Calculated properties

[rev-vdW-DF2] (101) face of α-cristobalite SiO2 bearing 2.4 –OSi(CH3)3 and 2.4 –OH groups per square nanometer, band of the symmetric Si-C stretch of CH3 bonded to Si (mixed with the symmetric Si-O stretch of O bonded to two Si; 4 modes per cell), A_cell = 1.6 nm² (remark: not checked against measurements; one of several forms of this termination; less sure, as it couples to atoms that were held): infrared intensity (per cell, field normal to the surface) = 15 km/mol
[rev-vdW-DF2] Si(110) covered with hydrogen except at the reacting site, band of the antisymmetric deformation of CH3 bonded to Si (mixed with the antisymmetric deformation of CH3 bonded to Ga; 2 modes per cell) at the reacting site after the step Ga(CH3)3(g) → Ga(CH3)2* + CH3* (at two bonded surface atoms (bare Si and bare Si)), A_cell = 1.3 nm² (remark: not checked against measurements; the product may have lower forms): infrared intensity (per cell, field normal to the surface) = 1.9 km/mol